Simulation summary

Crystal & System & Theory & Remark & Result \\
\hline
InGaZnO$_4$ (amorphous, low density, 5.24 g/cm³) & O atom (neighbours Ga at 1.83 Å (which has 4 O), Zn at 2.03 Å (4 O), In at 2.10 Å (5 O)), undefected host, quenched structure no. 1, broadening width 1 eV, energies corrected to reproduce the experimental peak in ZnO & LAK with a full core hole on r²SCAN geometries & such values missed their lab check; a learned potential made the glass & O K-edge onset energy (σ = 0.25 Mb) 531.63 eV; O K-edge XAS centroid (528–548 eV) 538.35 eV; 1st peak energy in O K-XANES (of 4 peaks) 533.5 eV; photon energy of O K-edge absorption peak 2 of 4 536.4 eV; O K-edge photoabsorption peak location (no. 3 of 4) 539.8 eV; position of the 4th of 4 absorption peaks at the O K edge 543.2 eV \\
α-cristobalite SiO$_2$(101) slab terminated by 4.9 single Si–OH groups per nm² of surface & etch step (*O)3Si(OCH3) + HF(g) → (*O)2SiF(OCH3) + *OH (HF breaking the Si-O back bond), simulation cell of 1.63 nm² & r²SCAN+rVV10 & not checked against measurements & adsorption energy E$_{ads}$ before reaction (negative = exothermic) -0.77 eV; ΔE (separated reactants → product) 0.20 eV; energy change on forming the product from the separated reactants at the most favourable site identified -0.43 eV \\
monoclinic hafnium(IV) oxide & vacancy-assisted diffusion of substitutional nitrogen on oxygen sites, path: the lowest for long-range travel along one line, charge -1 & r²SCAN & a rival form or path lies close; not checked against measurements & migration volume (positive if pressure raises the barrier) -1.6 Å^3; strain derivative of the migration barrier for biaxial strain in the (001) plane (tensile positive) 2 meV/%; strain sensitivity of the diffusion (migration) barrier, ∂E$_m$/∂ε, uniaxial stress along [100], tension positive 6 meV/% \\
the reaction BH3* → BH2* + H* on Mo(110) precovered with 5.3 Cl per nm² & 1.12 nm² cell & harmonic transition-state theory on rev-vdW-DF2 & this method missed its lab check on clean surfaces' barriers & log₁₀ of the forward rate constant k$_f$ (s⁻¹) at 200 °C 11.1; log₁₀ of the forward rate constant k$_f$ (s⁻¹) at 300 °C 11.6; log₁₀ of the forward rate constant k$_f$ (s⁻¹) at 400 °C 11.9 \\